DFT (LDA) run on chalcopyrite CuGaTe2 [I-42d], (110) surface, 6.4 Å film (remark: doubtful: it includes the strain energy of another functional's geometry) finished: surface energy = 0.5 J/m²